[HSE06] Mg₄Pt₃Al [P4/mmm], on the lattice of Mg4Pt3In: computed Eg = 0.00 eV